First-principles data

DFT-LDA predicts that PtPdSi in F-43m has a density of states within about 0.2 eV of the Fermi energy of 0.461 states/eV per atom and an average band velocity magnitude at EF of 6.295 10⁵ m/s.